{"compound": "CaLa2ZrO6", "space_group": "P21/c", "method": "PBEsol", "lowest zone-center optical phonon frequency (negative if imaginary) [cm⁻¹]": 69.84}
{"compound": "tetragonal double perovskite Sr₂ZnWO₆", "system": "Sr-site K (K_Sr), 1 in 6", "method": "HSE06", "remark": "doubtful", "calculated largest Eg near the Fermi energy [eV]": 3.941, "total magnetic moment per cell [μB]": 0.999}
{"compound": "Ag₈Al(001) surface", "space_group": "I4/mmm", "system": "4.1 Å film", "method": "PBEsol", "remark": "doubtful: the k-mesh, or the interpolation on it, may be too coarse", "average DOS within approximately ±0.2 eV of the Fermi level [states/eV per atom]": 0.289}
{"compound": "SrIrCuZn", "space_group": "R3m", "system": "(11-20) surface, 4.3 Å film", "method": "HSE06", "calculated band gap [eV]": 0.0}